DFT results

| formula | space group | method | calculated smallest direct band-gap energy E_g,dir [eV] |
|---|---|---|---|
| Sr2GeS4 | P21 | r2SCAN | 3.03 |
| LiCaAl3N4 | I41/a | HSE06 | 4.55 |